Crystal, Space group, Case, Theory, Remark, Substitutional energy [eV]
perovskite GaYO₃, #62, "Ge substituting for Ga, 1 out of 8", N12, doubtful: it includes the strain energy of another functional's geometry, 2.7
Sn₂FeNb₆, #157, "Cd substituting for Sn, 1 out of 6", optB88-vdW, doubtful: it includes the strain energy of another functional's geometry, 1.0